{"compound": "RbKAuAs", "space_group": "Ama2", "system": "at 3 GPa", "method": "DFT (r2SCAN)", "remark": "without LO-TO splitting", "highest optical phonon frequency at Γ [1/cm]": 226}
{"compound": "SrPbC4N4S4", "space_group": "C2", "method": "BEEF-vdW", "computed bandgap [eV]": 2.89}
{"compound": "Ag2HgGeS2Se2", "space_group": "Fmm2", "method": "DFT (r2SCAN)", "remark": "without LO-TO splitting", "highest optical phonon frequency at Γ [1/cm]": 348}
{"compound": "CaSc2ZrO6", "space_group": "R3", "method": "DFT (r2SCAN)", "remark": "doubtful", "hole effective mass (harmonic mean over directions) [m₀]": 2.370}
{"compound": "calcium fluoride (CaF2)", "space_group": "Fm-3m", "method": "DFT-PBEsol", "remark": "doubtful: two programs disagree under PBEsol", "average κL at 300 K (isotopically pure) [W m⁻¹ K⁻¹]": 9.582}
{"compound": "AlSeCl7", "space_group": "P1", "system": "at 8 GPa", "method": "rVV10", "remark": "without LO-TO splitting", "highest optical phonon frequency at Γ [1/cm]": 557}
{"compound": "pyrite platinum pernitride", "system": "+2.4% biaxial strain in the (001) plane", "method": "QSGW", "computed bandgap [eV]": 1.74}
{"compound": "HfZrCSe", "space_group": "R3m", "method": "hybrid DFT (HSE06)", "electronic density of states near the Fermi level (within about 0.2 eV) [states/eV per atom]": 0.083}
{"compound": "Rb3K3TeS2Se3", "space_group": "R3", "system": "-0.75% uniaxial strain along [1-100]", "method": "DFT-PBEsol", "wavenumber of the lowest-lying optical phonon at the Brillouin zone centre (negative if imaginary) [1/cm]": 30.01}
{"compound": "KAgSe", "space_group": "P63/mmc", "method": "DFT-PBEsol", "wavenumber of the lowest-lying optical phonon at the Brillouin zone centre (negative if imaginary) [1/cm]": 42.21}
{"compound": "CaInAlF6", "space_group": "P312", "method": "PET-MAD-S 1.6 (machine-learned potential)", "enthalpy of formation [eV atom⁻¹]": -3.48}
{"compound": "CsYIn2Br6", "space_group": "R3", "method": "r²SCAN+SOC", "enthalpy of formation [eV atom⁻¹]": -1.67}